Calculated properties

compound	system	theory	remark	defect formation energy at the lowest-energy site, q = +1 [eV]	E_form at the most stable site (q = -1, hydride only for q = -1) [eV]
H interstitial in amorphous InGaZnO₄	168-atom cell, configuration 7, Fermi energy at the conduction band edge, ½H₂ reference	r²SCAN	a learned potential made the glass; not checked against measurements	-1.25	0.82